triclinic HgMn6O13 (P-1) by r2SCAN+U -> K0 69 GPa
tetragonal Mg2NiIn8 (P4/mmm) by r²SCAN -> computed band gap 0.00 eV